{"formula": "Bi2SbAsSe2Te4", "sg": "Pm", "xc": "rVV10", "remark": "doubtful: the gap is so narrow that the bands may be inverted", "effective mass of electrons [m_e]": 0.22}
{"formula": "Ti3TeO5", "sg": "No. 157", "xc": "rVV10", "remark": "doubtful", "effective mass of electrons [m_e]": 2.55}
{"formula": "NaK2AgO2", "sg": "No. 139", "xc": "v2-sregTM", "effective mass of electrons [m_e]": 0.79}
{"formula": "KRbLaBiSe4", "sg": "No. 10", "xc": "r2SCAN", "remark": "doubtful", "effective mass of electrons [m_e]": 0.38}
{"formula": "LaInSe2", "sg": "No. 38", "xc": "r2SCAN", "remark": "doubtful: the gap is so narrow that the bands may be inverted", "effective mass of electrons [m_e]": 0.56}
{"formula": "Sn2Ge3SiN8", "sg": "No. 160", "xc": "mBJ", "effective mass of electrons [m_e]": 0.24}
{"formula": "MgHfIrAl", "sg": "F-43m", "xc": "r2SCAN", "effective mass of electrons [m_e]": 1.25}
{"formula": "LiZn2GaS4", "sg": "I-42m", "xc": "SOGGA", "effective mass of electrons [m_e]": 0.22}
{"formula": "Rb2PbZn2S4", "sg": "No. 12", "xc": "r2SCAN", "effective mass of electrons [m_e]": 0.51}
{"formula": "CdZn3SeTe3", "sg": "R3m", "xc": "HISS", "effective mass of electrons [m_e]": 0.13}
{"formula": "CdIn4Sb4Se", "sg": "No. 160", "xc": "HSE06", "remark": "doubtful: the gap is so narrow that the bands may be inverted", "effective mass of electrons [m_e]": 0.02}
{"formula": "CsKAuBi", "sg": "No. 40", "xc": "LDA", "effective mass of electrons [m_e]": 0.21}
{"formula": "MgCdHg2Se4", "sg": "No. 6", "xc": "r2SCAN+D3(BJ)-ATM", "effective mass of electrons [m_e]": 0.08}
{"formula": "RaAgSF", "sg": "No. 129", "xc": "HISS", "effective mass of electrons [m_e]": 0.31}
{"formula": "Ra2ZnWO6", "sg": "Fm-3m", "xc": "PBEsol", "effective mass of electrons [m_e]": 1.37}
{"formula": "Cd2HfO4", "sg": "No. 12", "xc": "rSCAN", "effective mass of electrons [m_e]": 0.31}